Crystal	Theory	Remark	Result
amorphous Al55Zr34Si11 oxide	r2SCAN with HSE06's shift	a learned potential made the glass	theoretical E$_{Tauc}$ 5.62 eV; refractive index at a wavelength of 633 nm 1.853
a-SiN:H (48 at.% Si, 10 at.% N and 42 at.% H, 2.176 g/cc)	r2SCAN+rVV10	a learned potential made the glass	tensile modulus 82.5 GPa; average bond distance 2.136 Å; per-atom formation energy -0.0259 eV per atom; hydrostatic pressure 6.9 GPa
amorphous In53Ge22Zn13Al12 oxide	DFT-r2SCAN	a learned potential made the glass	static dielectric constant 12.0
a-Al$_{21.5}$Si$_{16.9}$O$_{53}$N$_{8.6}$	r2SCAN+rVV10	a learned potential made the glass	density 2.806 g/cm3; tensile modulus 127 GPa; mean cationic coordination number ⟨CN⟩ 4.24; average bond distance 1.750 Å; per-atom formation energy -2.76 eV per atom
amorphous Hf74Si26 oxynitride with 15% N	r2SCAN with HSE06's shift	a learned potential made the glass	theoretical E$_{Tauc}$ 4.45 eV; refractive index at a wavelength of 633 nm 2.061
amorphous Zr49Sr30Y15Al6 oxide	r2SCAN with HSE06's shift	a learned potential made the glass	theoretical E$_{Tauc}$ 5.29 eV; refractive index at a wavelength of 633 nm 1.989
amorphous Ge24As10Ga8Se58	DFT-HSE06	a learned potential made the glass	theoretical energy gap excluding band tails 2.16 eV
a-Si$_{33}$Zr$_{5.8}$Ba$_{2.9}$O$_{13.4}$N$_{44.8}$	DFT-r2SCAN	a learned potential made the glass	static dielectric constant 11.3
a-In$_{27.8}$Si$_{6.9}$Ga$_{3.9}$O$_{61.4}$	DFT-r2SCAN	a learned potential made the glass	static dielectric constant 12.8
amorphous Ge16As15S40Se29	DFT-r2SCAN	a learned potential made the glass	static dielectric constant 6.96
a-Ti$_{20.7}$Hf$_7$Si$_{5.7}$O$_{66.7}$	r2SCAN+rVV10	a learned potential made the glass	density 4.858 g/cm3; tensile modulus 123 GPa; mean cationic coordination number ⟨CN⟩ 5.46; average bond distance 1.940 Å; per-atom formation energy -3.32 eV per atom
amorphous La67Si22Mg11 oxynitride with 22% N	r2SCAN+rVV10	a learned potential made the glass	density 5.450 g/cm3; tensile modulus 85.8 GPa; mean cationic coordination number ⟨CN⟩ 5.76; average bond distance 2.343 Å; per-atom formation energy -3.01 eV per atom
amorphous arsenic-selenium-sulfur (27 at.% As, 68 at.% Se and 5 at.% S)	r2SCAN with HSE06's shift	a learned potential made the glass	refractive index at a wavelength of 1550 nm 2.747
amorphous La85Hf15 oxide	r2SCAN with HSE06's shift	a learned potential made the glass	theoretical E$_{Tauc}$ 5.04 eV; refractive index at a wavelength of 633 nm 2.078
a-In$_{26.5}$Mg$_{8.7}$Zn$_{8.2}$O$_{56.6}$	DFT-r2SCAN	a learned potential made the glass	static dielectric constant 14.4
a-Zr$_{12.9}$Al$_{12.5}$Hf$_{7.4}$Ba$_4$O$_{63.2}$	DFT-r2SCAN	a learned potential made the glass	static dielectric constant 15.6
amorphous gallium-tellurium-selenium (17 at.% Ga, 77 at.% Te and 6 at.% Se)	r2SCAN with HSE06's shift	a learned potential made the glass	refractive index at a wavelength of 1550 nm 4.244
a-Hf$_{14}$Zr$_{12}$Ti$_{7.3}$O$_{66.7}$	r2SCAN with HSE06's shift	a learned potential made the glass	theoretical E$_{Tauc}$ 4.36 eV; refractive index at a wavelength of 633 nm 2.198
a-In$_{26.4}$Hf$_{11.3}$O$_{62.3}$	r2SCAN with HSE06's shift	a learned potential made the glass	refractive index at a wavelength of 633 nm 2.078
amorphous Al47Si28B25 oxynitride with 19% N	r2SCAN+rVV10	a learned potential made the glass	density 2.542 g/cm3; tensile modulus 93.7 GPa; mean cationic coordination number ⟨CN⟩ 3.90; average bond distance 1.689 Å; per-atom formation energy -2.54 eV per atom
a-Ta$_{21.4}$Hf$_{5.6}$Nb$_{2.3}$O$_{70.6}$	DFT-r2SCAN	a learned potential made the glass	static dielectric constant 18.8
amorphous As27Ge18Si13Se34.9Te7.1	a learned potential	-	density 4.209 g/cm3; atomic number density 34.44 atoms/nm³; average coordination 2.899
a-SiN:H (59 at.% Si, 15 at.% N and 26 at.% H, 2.456 g/cc)	r2SCAN+rVV10	a learned potential made the glass	tensile modulus 115 GPa; mean coordination number ⟨r⟩ 3.80; average bond distance 2.119 Å; per-atom formation energy -0.0791 eV per atom; hydrostatic pressure 6.1 GPa
a-Al$_{17.8}$Hf$_{13.1}$Ta$_{4.6}$O$_{64.5}$	r2SCAN with HSE06's shift	a learned potential made the glass	theoretical E$_{Tauc}$ 5.37 eV; refractive index at a wavelength of 633 nm 1.913